First-principles data

| formula | space group | case | functional | remark | result | lab value |
|---|---|---|---|---|---|---|
| hexagonal ScNbS4 | P-6m2 | - | PBE+D3(BJ) | - | N(E) within ~0.2 eV of EF 0.622 states/eV per atom | - |
| rhombohedral GaBN2 | R3m | - | PET-OMat-S (machine-learned potential) | - | E_f -0.48 eV per atom | - |
| wurtzite magnesium telluride | - | -2.4% biaxial strain in the (0001) plane | PBE0@PBE | - | theoretical direct gap Eg,dir 3.950 eV | unstrained MgTe (β, wurtzite, P63mc): band gap = 3.49 eV (direct) |
| w-indium mononitride | - | at 4.5 GPa | PBEsol | - | a 3.502 angstrom; c-axis lattice parameter 5.652 angstrom; ρ 7.128 g/cm^3; avg. NN distance rNN 2.134 angstrom; shortest N–X distance (X in the first shell) 2.134 angstrom; maximum first-shell N–neighbour separation r_max 2.143 angstrom | InN (P63mc) at ambient pressure: density = 6.81 g/cm³ (298 K); InN (hexagonal, P63mc) at ambient pressure: a = 3.533, c = 5.693 Å |
| tetragonal B4NPAs2 | P-42m | - | WC | doubtful: the gap is so narrow that the bands may be inverted | harmonic mean of the directional hole effective masses 0.246 mₑ | - |
| trigonal MgCdSTe | P3m1 | - | PBE | - | a 4.383 angstrom; c-axis lattice parameter 7.126 angstrom; ρ 4.151 g/cm^3; avg. NN distance rNN 2.575 angstrom; shortest S–X distance (X in the first shell) 2.453 angstrom; maximum first-shell S–neighbour separation r_max 2.639 angstrom | - |
| trigonal CdZn5S3Te3 | P3m1 | - | LDA | - | a 4.033 angstrom; c-axis lattice parameter 20.09 angstrom; ρ 5.388 g/cm^3; avg. NN distance rNN 2.415 angstrom | - |
| Cd4Se3Te | P3m1 | +3% uniaxial strain along [0001], other dimensions held | PET-OMat-S+D3(BJ) (machine-learned potential) | without LO-TO splitting | highest-frequency Γ mode without LO–TO splitting 185 cm-1 | - |
| orthorhombic Ti3W4 | Fmmm | -1.6% uniaxial strain along [001] | PBEsol | - | N(E) within ~0.2 eV of EF 1.199 states/eV per atom | - |
| Ag8S | Immm | started as Immm | rSCAN | doubtful: it includes the strain energy of another functional's geometry | E_f 0.15 eV per atom | - |
| rhombohedral Cs4NiAs2Cl12 | R-3m | - | SevenNet-0 (machine-learned potential) | - | average volume per atom 31.3 A^3/atom | - |
| hexagonal AlB2Sb3 | P-6m2 | - | LDA | - | N(E) within ~0.4 eV of EF 0.327 states/eV per atom | - |
| hexagonal TaMoSe4 | P-6m2 | +3% biaxial strain in the (0001) plane | PBE+D3(BJ) | - | N(E) within ~0.2 eV of EF 0.430 states/eV per atom; energy difference ΔE with respect to the unstrained lattice 22.33 meV/atom; mean in-plane normal stress in the tension-positive convention 5.738 GPa | - |
| BiSb | R3m | +4.5% uniaxial strain along [0001], other dimensions held | LDA | - | wavenumber of the lowest-lying optical phonon at the Brillouin zone centre (negative if imaginary) 94.08 cm-1 | - |
| tetragonal W3MoGeSi7 | I4mm | - | SevenNet-0 (machine-learned potential) | - | wavenumber of the lowest-lying optical phonon at the Brillouin zone centre (negative if imaginary) 65.82 cm-1 | - |
| GaBSb2 | P3m1 | - | PET-OMAD-S (machine-learned potential) | - | elastic stiffness constant C44 27.31 GPa | - |